Calculated properties

IrBiO4 (P21/c), (001) surface, 7.3 Å film by r2SCAN+D3(BJ) -> density of electronic states g(E) within roughly 0.2 eV on either side of the Fermi level 0.588 states/eV per atom
Al3GaBP5 (No. 8) by r2SCAN+D3(BJ) -> electron effective mass m* 0.35 mₑ
ZrSnS4 (No. 31), two-dimensional crystal, 1 layer by rev-vdW-DF2 -> energy of cleavage 0.29 J/m^2
Ti2AsPSe8 (No. 12) by rev-vdW-DF2 -> volume 22.4 Å3/atom
IrCo5 (P-62m), (10-10) surface, 11.3 Å film by DFT (r2SCAN) -> surface energy γ 2.30 J/m^2
MgPtPdAg (Pmmm), neutral Ag vacancy, 32-atom cell, from the pure elements by hybrid DFT (HSE06) (remark: doubtful: it includes the strain energy of another functional's geometry) -> formation energy 1.44 eV
LiNbO2 (lithium niobite) (No. 194), niobium-site aluminum (Al_Nb), 1 in 8 by BEEF-vdW -> substitutional energy 2.04 eV
AuAsO3 (No. 12) by DFT (r2SCAN) -> lattice parameter a 4.976 Å, lattice constant b 8.407 Å, lattice constant c 6.325 Å, D_calc 8.292 g/cm^3, mean NN distance 1.884 Å, conventional-cell β 104.5 degrees